clean Pt(110) surface after uptake of 4.6 Cl atoms/nm², removal of one surface atom as Pt(g), surface area of 0.87 nm² per cell; r²SCAN+rVV10 (remark: not checked against measurements; an upper bound; its electronic state is in doubt); removal energy at the easiest site found, with any ligands taken from the surface: 6.38 eV
H-atom loss on electron ionization of gaseous SiH$_3$(NCO) (products: SiH$_2$(NCO)⁺ + H + 2 e⁻); CCSD(T)//ωB97X-D3(BJ) (remark: not checked against measurements); thermochemical reaction threshold ΔE(0 K): 11.49 eV
CuAu-ordered Ga$_{0.5}$Al$_{0.5}$As, nitrogen substituting for arsenic, chemically ordered alloy; r2SCAN; N–Al nearest-neighbour bond length for charge 0: 1.97 angstrom; displacement of N from the lattice site in charge state 0: 0.06 angstrom
TiRuP (P-62m), structure optimized with r2SCAN; r2SCAN; a-axis ρ₀λ figure of merit in the constant-mean-free-path approximation: 27.2 ×10⁻¹⁶ Ω m²; (ρ₀λ)_c, constant mean free path: 7.76 ×10⁻¹⁶ Ω m²; ρλ product (constant mean free path, from the direction-averaged conductivity): 14.8 ×10⁻¹⁶ Ω m²
gaseous Ir(Me-amd)(cod), name: (1,5-cyclooctadiene)(N,N'-dimethylacetamidinato)iridium; ωB97M-V//ωB97X-D3(BJ) (remark: not checked against measurements; more diffuse functions might bind the anion more; the ion is at best metastable; a dipole-bound anion wouldn't show in this basis); electron affinity E(optimized neutral) − E(optimized anion): -0.42 eV
transition state 3 of the Ga(OH)$_2$(H$_2$O)-PH$_2$ + HF$_2$⁻ reaction in water (Ga–P scission pathway, cluster model of GaP), 3 further explicit waters, etchant at 1 mol/L, a path on which the metal first binds the new group; at this point: Ga-P breaks; ωB97M-V/SMD//B3LYP-D4; Wiberg bond index (WBI) for the Ga-P bond to the departing group: 0.23; intrinsic atomic orbital partial charge on the central gallium atom: 1.31 e; intrinsic atomic orbital (IAO) charge of the departing phosphorus: 0.13 e
gas-phase reaction [Cu(NEt2)]2 → 2 Cu(NEt2); a collision-limit estimate on CCSD(T)//PBE0-D3(BJ) (remark: not checked against measurements); upper-limit estimate of log10(k$_∞$ / s⁻¹) at T = 200 °C: -10.5; upper-limit estimate of log10(k$_∞$ / s⁻¹) at T = 300 °C: -5.2; upper-limit estimate of log10(k$_∞$ / s⁻¹) at T = 400 °C: -1.5
the gas-phase reaction Ru(CH2CHCH2)2(cod) → Ru(cod) + CH2CHCH2CH2CHCH2, cod: 1,5-cyclooctadiene; ωB97M-V//PBE0-D3(BJ) (remark: not checked against measurements); ΔH$_{rxn}$ at 298 K: 273.8 kJ/mol